First-principles data

When gaseous LaCl3(CO)⁺ (doublet, cation of: carbonyltrichlorolanthanum) is calculated with ωB97X-D3(BJ), the shortest distance from the central lanthanum atom to a ligand chlorine atom is 2.506 Å, the longest La–Cl distance from the central atom to a ligand is 2.691 Å, the La–C interatomic distance is 2.854 Å, the C-La-Cl bond angle (min.) is 77 °, the largest carbon–lanthanum–chlorine bond angle is 135 ° and the smallest chlorine–lanthanum–chlorine angle is 58 °.